First-principles data

With r²SCAN, we obtain for RhIr4CuIn2B2 in P4/mbm a net moment of 0.00 μB/atom. With r2SCAN+rVV10, we obtain for ThRh₃B in Pm3̄m, cubic a density of 12.03 g/cm³, an energy above competing phases of -29 meV/atom, a cohesive energy of 6.94 eV/atom and a states at Fermi level of 0.08 per eV per atom. Calculations on Cu2ZnI4 in I-4 with r²SCAN yield a volume of 31.2 Å³/atom. Calculations on BiMoO₄Cl in C2/m, monoclinic with HSE06+D3 yield a computed least direct gap of 3.60 eV, a density of 6.14 g/cm³ and an energy above competing phases of 61 meV/atom. With VASP (PBE), we obtain for the 3 × 10²⁰ cm⁻³ doped NiSi₂–Si junction (type B, Pt first, Al fraction of 1/3 in plane 1) an electron barrier of 0.553 eV, a Fermi level's depth in the slab's own bands of 0.00 eV and a log10 of the p-type contact resistivity of -9.14 Ω cm². With r²SCAN, we obtain for ThCuAsO in P4/nmm, tetragonal a net moment of 0.00 μB/atom. With r2SCAN+rVV10, we obtain for LiRhO₂ in P3̄m1, trigonal a volume of 9.6 Å³/atom. Calculations on a (001) slab of ZnAl₂Te₄ in I4̄2m, tetragonal with HSE06, with the vacuum from r2SCAN+rVV10 yield an ionisation energy by HSE06 of 5.39 eV and an electron affinity by HSE06 at the most stable face of 3.32 eV. Calculations on rock-salt ZrC in Fm-3m with PBE yield a net moment of 0.00 μB/atom. With r²SCAN, we obtain for Ti₃IrGa₅ in P6̄2m, hexagonal a net moment of 0.00 μB/atom. Calculations on baddeleyite-type ScOF with HSE06 yield a computed band gap of 6.41 eV. With VASP (PBE, k-mesh), we obtain for the neutral OV center in 3C-SiC with three Sn cap atoms under (+0.8, +0.8, 0)% strain a zero-phonon line of 0.9158 eV. Calculations on LiOH in P4/nmm with r²SCAN yield a density of 1.50 g/cm³ and an energy above competing phases of -74 meV/atom. In experiments on it, the density is 1.45 g/cm³ (298 K). With r²SCAN, we obtain for a (112) slab of Nb₃Ru₂CuSn₃ in Imm2, orthorhombic (remark: may be polar) a surface energy of 1.95 J/m2. With a calculation of effective masses (r2SCAN on HSE06+D3's structure, without spin-orbit coupling), we obtain for BaPb(BO₃)₂ in R3̄, rhombohedral a mean hole mass of 3.90 mₑ, a density-of-states mass of the electrons of 1.10 mₑ, an electron mass in the lightest direction of 0.70 mₑ, an electron mass in the heaviest direction of 3.65 mₑ, an electrons' distance to the next band at their edge of 3.75 eV and a density-of-states mass of the holes of 8.00 mₑ. With PBE, we obtain for Sr₂Ni₃ in P3̄m1, trigonal a computed band gap of 0.00 eV. With r2SCAN+rVV10, we obtain for a (100) slab of RhSbO₄ in I4₁md, tetragonal a surface energy of 1.60 J/m2. With HSE06+D3, we obtain for TaSBr in P3̄m1, trigonal a volume of 19.5 Å³/atom. With PBE, we obtain for palladium deposited at 0.1 monolayers per second on the (100) face of palladium at 480 K a terrace barrier of 0.730 eV. Calculations on NbRuBi in I4mm with r2SCAN+rVV10 (remark: the magnetic order is undecided) yield a largest atomic moment of 0.43 μB, a magnetisation of 0.06 T and a size of the spin polarisation at Fermi level of 27 %. With r²SCAN, we obtain for NaVO2(OH)2 in P212121 an electronic permittivity by r2SCAN of 2.78. With r2SCAN+rVV10, we obtain for YbCuC in C2/m, monoclinic a net moment of 0.00 μB/atom. Calculations on a (213) slab of DyIrSi₃ in I4mm, tetragonal with r²SCAN yield a surface energy of 1.45 J/m2. Calculations on a (010) slab of NbGeB in Cmcm, orthorhombic with r2SCAN+rVV10 yield a surface energy of 1.28 J/m2. With r2SCAN+rVV10, we obtain for BaIrGe3 in I4mm an energy of formation of -0.58 eV/atom. Calculations on a (100) slab of TlCl in Pm3̄m, cubic with HSE06, with the vacuum from r2SCAN+rVV10 yield an ionisation energy by HSE06 of 5.12 eV and an electron affinity by HSE06 at the most stable face of 2.38 eV. Calculations on SmPdTl in P6̄2m, hexagonal with r²SCAN (remark: 4f moments left out) yield a net moment of 0.00 μB/atom. With r²SCAN, we obtain for GdNiAl in P6̄2m, hexagonal (remark: the magnetic order is undecided) a largest atomic moment of 7.11 μB, a magnetisation of 1.56 T, a size of the spin polarisation at Fermi level of 5 % and a lead of parallel spins over the best other order of 0.0 meV per magnetic atom. With r²SCAN, we obtain for MgO in P6₃/mmc, hexagonal a density of 3.58 g/cm³, an energy above competing phases of 54 meV/atom and a cohesive energy of 5.19 eV/atom. In the lab, MgO (Fm-3m) shows a cohesive energy of 5.25 eV per atom (heat of vaporization). In the lab, MgO (magnesia, Fm-3m) shows a density of 3.58 g/cm³. Calculations on perovskite KZnF₃ in Pm3̄m, cubic with r2SCAN+rVV10 yield a net moment of 0.00 μB/atom. Calculations on LaPt₂In in P6₃/mmc, hexagonal with r²SCAN yield an energy of formation of -1.02 eV/atom. With r²SCAN, we obtain for LiSi₅BO₁₂ in P1, triclinic a net moment of 0.00 μB/atom.